PBEsol on HSE06 geometries run on diamond cubic Si (Fd-3m), Mn on Si's site, charge 0, spin 3/2, about C3v symmetry, nucleus: Mn with 4 Si at 2.42 to 2.48 Å, part of the defect and with the most spin (remark: not checked against measurements; may be spin-contaminated; rough, as it's sensitive to the k-mesh) finished: nuclear quadrupole coupling constant of ⁵⁵Mn = -61.9 MHz
detailed balance with unit sticking on r2SCAN+rVV10//rev-vdW-DF2 run on C2H6* on W(110) (remark: the same calculation in rev-vdW-DF2 missed its lab check on binding energies) finished: desorption rate constant at 200 °C, log10(k/s⁻¹) = 11.0, desorption rate constant at 300 °C, log10(k/s⁻¹) = 11.5, desorption rate constant at 400 °C, log10(k/s⁻¹) = 11.8
harmonic transition-state theory on optB88-vdW//rev-vdW-DF2 run on reaction Ta((CH3)3CN)(N(CH3)2)3(NH2)* → Ta((CH3)3CN)(HN(CH3)2)(N(CH3)2)2(NH)* on N-terminated ε-TaN(10-11) (remark: the same calculation in rev-vdW-DF2 missed its lab check on barriers) finished: log10 of the rate constant of the forward reaction in s⁻¹ at 200 °C = -0.6, log10 of the rate constant of the forward reaction in s⁻¹ at 300 °C = 1.7, log10 of the rate constant of the forward reaction in s⁻¹ at 400 °C = 3.3, decadic logarithm of the backward rate coefficient in s⁻¹ at 300 °C = 1.8
detailed balance with unit sticking on RPBE//rev-vdW-DF2 run on HCHO adsorbed on Al-terminated γ-TiAl(110) (remark: the same calculation in rev-vdW-DF2 missed its lab check on binding energies) finished: desorption rate constant at 200 °C, log10(k/s⁻¹) = 5.2, desorption rate constant at 300 °C, log10(k/s⁻¹) = 7.3, desorption rate constant at 400 °C, log10(k/s⁻¹) = 8.8
r2SCAN on r2SCAN+rVV10 geometries run on a-Si:H (10% H, H12Si108 cell), one N2 molecule (remark: not checked against measurements; a learned potential made the glass; for the intact gas, which may also react with the glass) finished: insertion energy at the most favorable site (from the gas phase, negative when bound, median across 5 cells) = 0.30 eV
transition-state theory on optB88-vdW//r2SCAN+rVV10 run on amorphous Al2O3 with 7.2 OH per nm², reaction O-[C3H9Si]* + MoO2Cl2 → O-MoOCl2(O[C3H9Si])* at a full inhibitor layer of chlorotrimethylsilane (bound by SiMe3Cl + H* → SiC3H9* + HCl; 2.7 per nm²), 1.11 nm² cell, gas at 10 Pa (remark: not checked against measurements; one patch of a glass that a learned potential made; the product can fall back, so it assumes a further step that takes 1 s; the slab has a lower form; with estimated vibrations) finished: log10 of the net rate per site in s⁻¹ at 250 °C, ignoring competing reactions = -9.5, log10 of the net rate per site in s⁻¹ at 400 °C, ignoring competing reactions = -10.5, log10 of the net rate per site in s⁻¹ at 550 °C, ignoring competing reactions = -11.2
RPBE//r2SCAN+rVV10 run on bare Mo(110), inhibitor layer of pentanenitrile (bound by BuCN → C5H8N* + ½ H2), 1.54 nm² cell (remark: r2SCAN+rVV10 missed its lab check on layers' densities and losses) finished: saturated surface coverage, with filling stopped when sites run out or the energy gain per further molecule is more than 2.0 eV below that of the first = 2.6 molecules per nm²
PBEsol on rescaled r2SCAN geometries run on CoSi2 (Fm-3m), free-standing 0.61 nm thick (111) film, 6 atomic layers, both faces Si-terminated and cut 0.77 Å above the next Co layer, with 8.2 H atoms/nm² adsorbed in an ordered layer on the top face, 300 K, current along [10-1] (remark: not checked against measurements) finished: Sharvin conductance per unit width = 4.28 G₀/nm, area-normalized ballistic conductance = 0.541 ×10¹⁵ S/m², ratio of ballistic conductance per cross-sectional area to that of the bulk = 0.673, σ/σ_bulk in the constant relaxation time approximation with τ = τ_bulk = 0.730, fraction of the adsorbate-free film's ballistic conductance along the same lattice direction = 0.513
r2SCAN meta-GGA run on monoclinic HfO2 (P21/c), interstitial O next to interstitial O, charge +1, at a 3-fold site of O, C1 symmetry, local vibrational mode: the highest of 2 (remark: its lab check passed, but had no case like this) finished: harmonic wavenumber = 933 1/cm, harmonic wavenumber ν̃ of the doubly ¹⁸O-labelled defect (both ¹⁶O replaced) = 910 1/cm
binary-encounter-Bethe (BEB) theory on Hartree-Fock orbitals with an ωB97M-V threshold run on gaseous Zr(OMe), name: methoxozirconium (remark: not checked against measurements; Hartree-Fock's electronic state may differ from DFT's) finished: total ionisation cross section σ_ion for 8 eV electrons = 1.26 Å², total ionisation cross section σ_ion for 10 eV electrons = 2.57 Å², total ionisation cross section σ_ion for 12 eV electrons = 3.64 Å², total ionisation cross section σ_ion for 15 eV electrons = 4.99 Å², total ionisation cross section σ_ion for 20 eV electrons = 6.78 Å², total ionisation cross section σ_ion for 30 eV electrons = 8.93 Å²
PBEsol on r2SCAN geometries run on Ru (P63/mmc), Zr on Ru's site at the top of the slip by 1/3[1-100] on (0001) (remark: not checked against measurements; the reference site may not be converged) finished: E_seg at the site nearest the fault plane, negative for binding = -0.705 eV
r2SCAN + T-matrix and Boltzmann transport run on monoclinic ZrO2 (P21/c), H on O's site, threefold O site, charge +1, no free-carrier scattering, 1e20 defects/cm³, averaged over directions (remark: this method missed its lab check on dopants that give free carriers; the defect's scattering is probably a little low; the host's anharmonic force constants fit less well than usual) finished: reduction in lattice thermal conductivity at 300 K = 5.9 %, excess thermal resistivity at 300 K = 5.9 m K/kW